With r²SCAN, we obtain for Sr2Ni5Zn12 (R-3m) a bulk modulus of 88 GPa.
Calculations on Sc3Cu4Ge4 (Immm) with r²SCAN yield a bulk modulus of 118 GPa.
Calculations on interstitial Li in zinc-blende GeSi (F-43m) with r²SCAN (remark: may include the filling of a band) yield a binding energy of one added Li atom of -0.40 eV and a voltage for one added Li atom of -0.40 V.
Calculations on CaNbO4 (P21/c) with HSE yield a theoretical band gap of 2.79 eV.
Calculations on Al at an interstitial site (Alᵢ) in orthorhombic zinc tantalate with the study of a defect (r2SCAN, against HSE06's band edges) yield a defect's formation energy in mid-gap, under the growth that favours it of -2.09 eV and an interstitial's formation energy in mid-gap, from its element of -5.26 eV.
Calculations on a (110) slab of titanium germanide (Ti₃Ge) (P4₂/n, tetragonal) with r²SCAN yield a work function of 3.71 eV.
Calculations on manganese tin bromide (MnSn₂Br₆) (C2/m, monoclinic) with r2SCAN+rVV10 (remark: the magnetic order is undecided) yield a magnetic moment of 0.56 μB per atom.
Calculations on CuC32N8F16 (P-1) with r²SCAN (remark: the magnetic order is undecided) yield a magnetic moment of 0.02 μB per atom.
Calculations on Cu₂In₂Te₃S (C2, monoclinic) with r²SCAN yield a formation energy of -0.41 eV per atom.
With r²SCAN, we obtain for hafnium antimonide (HfSb) (Cmcm, orthorhombic) a density of 10.87 g/cm³, an energy above competing phases of -95 meV/atom, a cohesive energy of 5.08 eV/atom and a states at Fermi level of 0.57 per eV per atom.
With r2SCAN+rVV10, we obtain for the Hf-Zn compound HfZn (Pm3̄m, cubic) a volume of 17.4 Å³ per atom.
Calculations on a neutral S-site vacancy (V_S) in olivine-type Mg₂GeS₄ with r²SCAN yield a change of the net moment by a vacancy of 0.00 μB.